r2SCAN on HSE06 geometries run on tetragonal zirconium(IV) silicate (I4_1/amd), V(Si)–V(O) complex, charge -1, spin 1/2, about C1 symmetry, nucleus: Zr with 8 O at 2.00 to 2.40 Å, 2.15 Å from the atom with the most spin (remark: this charge is never the stable one) finished: quadrupole interaction constant eQV_zz/h for zirconium-91 = 14.1 MHz, integrated spin magnetization in the atom's Voronoi volume = -0.007 electrons
DD-PBE0 on HSE06 geometries run on hafnium zirconate (Pc), C(O)–C(O) complex, polar orthorhombic phase, Hf and Zr in alternate (001) planes, charge +1, spin 1/2, on the O site with 2 Hf and 2 Zr at a mean 2.19 Å and the O site with 2 Hf and 2 Zr at a mean 2.19 Å, about C1 symmetry, nucleus: Zr with 5 O at 2.04 to 2.25 Å and 2 C at 2.24 to 2.27 Å, 2.24 Å from the atom with the most spin (remark: not checked against measurements; this charge is never the stable one; the sign means little, as η is near 1) finished: quadrupole interaction constant eQV_zz/h for zirconium-91 = 32.5 MHz
DD-PBE0 on HSE06 geometries run on baddeleyite (zirconium oxide), Ta(Zr)–Ca(Zr) complex, charge -2, spin 1/2, about C1 symmetry, nucleus: Zr with 7 O at 2.06 to 2.27 Å, 3.43 Å from the atom with the most spin (remark: not checked against measurements) finished: quadrupole interaction constant eQV_zz/h for zirconium-91 = -23.5 MHz